{"compound": "SiH2I2* → SiH2I* + I* on Ni/Si-terminated NiSi(111) with 1.9 Me-amd per nm²", "system": "1.54 nm² cell, Me-amd: N,N'-dimethylacetamidinate", "method": "harmonic transition-state theory on r2SCAN+rVV10//rev-vdW-DF2", "remark": "the same calculation in rev-vdW-DF2 missed its lab check on clean surfaces' barriers; the layer rearranges into a higher form than its reference, and a lower one may exist; the saddle has no imaginary mode on a rigid slab; the search may have missed a lower arrangement of the layer; the barrier may be too low, as DFT didn't follow the whole path; may be too fast, as any rise to the separated fragments isn't counted", "log10 of the reverse reaction rate per site in s⁻¹ at unit coverages and 300 °C": -2.5}
{"compound": "monoclinic-phase (001) HfO2 on top of a-SiO2", "system": "O atom (bonded to 1 Si at 1.59 Å and 1 Hf at 1.99 Å with an angle of 141°; 4.6 Å from the defect's centre; 1.3 Å into the amorphous SiO2 from the interface) at an O vacancy (charge -1; spin moment 1 μB; 0.6 Å into the amorphous SiO2 from the interface) in a stack", "method": "r2SCAN ΔSCF on HSE06 geometries", "remark": "atoms' shifts narrowly missed their lab check; one small model of the interface; the mean of any spin-split line; includes this model's interface dipole", "EB(O 1s) − mean EB(O 1s, interior of defect-free monoclinic HfO2) [eV]": -0.36}
{"compound": "HfO2 (polar orthorhombic Pca2₁) doped with Nd on 6.25% of the cation sublattice and charge-balanced by vacancies on 1.56% of O sites", "system": "(111) film, 0% biaxial strain, one Hf30Nd2O63 SQS, lowest-barrier unconstrained switching path found, 32 f.u.", "method": "r2SCAN+rVV10", "remark": "not checked against measurements", "activation barrier for ferroelectric switching [meV per formula unit]": 47.5}
{"compound": "CuI* → Cu* + I* on θ-CuAl2(001) (Al-terminated) with 3.4 CH3CH(CH2)CH3/nm² preadsorbed", "system": "surface cell area 1.46 nm²", "method": "harmonic transition-state theory on optB88-vdW//rev-vdW-DF2", "remark": "the same calculation in rev-vdW-DF2 missed its lab check on clean surfaces' barriers; the surface itself rearranges; DFT didn't follow the whole path", "log₁₀ of the forward rate constant kf (s⁻¹) at 200 °C": 9.9, "log₁₀ of the forward rate constant kf (s⁻¹) at 300 °C": 10.3, "log₁₀ of the forward rate constant kf (s⁻¹) at 400 °C": 10.6, "log10 of the reverse reaction rate per site in s⁻¹ at unit coverages and 300 °C": 7.0, "log10 of the probability of reaction per impinging gas molecule at 300 °C, provided the layer does not block it": 0.0}
{"compound": "InGaZnO4 (amorphous, OH coverage 6.9 nm⁻²)", "system": "reaction O-H* + GaMe3 → O-GaMe2* + CH4 (first ligand exchange), 1.16 nm² supercell", "method": "transition-state theory on r2SCAN+rVV10", "remark": "this method missed its lab check on barriers; one patch of a glass that a learned potential made", "lg(k/s⁻¹) for passage over the barrier from the adsorbed state at 100 °C": 5.1, "lg(k/s⁻¹) for passage over the barrier from the adsorbed state at 200 °C": 6.6, "lg(k/s⁻¹) for passage over the barrier from the adsorbed state at 300 °C": 7.6, "lg(k/s⁻¹) for passage over the barrier from the adsorbed state at 400 °C": 8.3}
{"compound": "the aqueous cleavage of the Si-Ge bond of SiH2(GeH3)-GeH3 (a cluster model of SiGe) by F⁻", "system": "6 further explicit waters, etchant at 1 mol/L, associative path", "method": "ωB97M-V/SMD//B3LYP-D4", "remark": "this method missed its lab check; ωB97M-V's barriers for Ge and SiGe are far above those from measured etch rates", "in vacuo electronic energy contribution to the free energy of activation at 25 °C [kJ mol⁻¹]": -6.8, "ΔΔG‡_solv (continuum model, 25 °C) [kJ mol⁻¹]": 45.1, "zero-point energy contribution to the Gibbs free energy of activation at 25 °C [kJ mol⁻¹]": -12.1, "thermal enthalpy contribution to the Gibbs free energy of activation at 25 °C [kJ mol⁻¹]": 4.6, "−TΔS‡ at 25 °C [kJ mol⁻¹]": 42.8}
{"compound": "reactant-side complex (gas-phase insertion, PtCl2(CO)2 + GeH2 → Pt(GeH2Cl)Cl(CO)2)", "system": "spin-zero state", "method": "r2SCAN-D4//ωB97X-D3(BJ)", "remark": "not checked against measurements", "relative enthalpy at 298 K (vs. separated reactants) [kJ mol⁻¹]": -76.5}
{"compound": "Ta(110) with 0.8 F per nm² on its terrace", "system": "etch step *TaF4 + *F → TaF5(g) (the Ta is an adatom, and takes F from the terrace), 1.23 nm² cell", "method": "RPBE//r2SCAN+rVV10", "remark": "not checked against measurements", "ΔE_reaction (product adsorbed, most stable form found) [eV]": 1.49}
{"compound": "wurtzite ZnO", "space_group": "P63mc", "system": "(Vac_O + In_Zn) complex, minimum-energy configuration at every charge state", "method": "DFT-r2SCAN", "remark": "the pair may not be bound; not checked against measurements", "lowest principal elastic dipole moment at charge +3 and EF = Ev (positive sign: defect expands the lattice) [eV]": 19.8, "intermediate principal value of the elastic dipole tensor (positive = expansive) for charge state +3, Fermi level at the VBM [eV]": 27.3, "largest principal elastic dipole component, q = +3, Fermi level referenced to and set at the VBM (positive sign for lattice dilation) [eV]": 27.3}
{"compound": "amorphous multicomponent oxide with In, Ga and Zn cations in a mole ratio of 10:1:1", "system": "In atom (bonded to 4 O; to 5 O without the defect; 2.34 Å from the defect) at an O vacancy (charge +2; the missing O was bonded to 4 In; nearest metals In at 2.0 Å, In at 2.2 Å, In at 2.3 Å, In at 2.3 Å and Ga at 3.4 Å)", "method": "HSE06 on r2SCAN geometries", "remark": "such values missed their lab check, which had only other elements; a learned potential made the glass", "C_Q (e²qQ/h) of ¹¹⁵In [MHz]": -371}
{"compound": "the reaction Al(CH2CHCH2)* → Al* + CH2CHCH2* on Al-terminated Ni2Al3(10-11)", "method": "RPBE//rev-vdW-DF2", "remark": "this method puts whole depositions too far uphill", "reaction energy E_rxn, non-interacting separate adsorbates [eV]": -0.65}
{"compound": "Al2O3 on GaAs(001) with As termination", "system": "O atom (bonded to 3 Al at 1.75 to 1.85 Å; 3.1 Å from the defect's centre; 1.9 Å into the amorphous Al2O3 from the interface) at an As dangling bond (backed by two Ga and one As) (charge -1; 0.7 Å into the GaAs from the interface) in a stack", "method": "PBEsol ΔSCF on HSE06 geometries", "remark": "atoms' shifts narrowly missed their lab check; one small model of the interface", "O 1s binding energy shift relative to the average inside the defect-free amorphous Al2O3 [eV]": 0.06, "O 1s ΔBE (initial-state part, ref. mean BE inside a-Al2O3 without the defect) [eV]": 0.40, "final-state contribution to the O 1s core-level shift relative to the mean line inside defect-free amorphous Al2O3 [eV]": -0.34}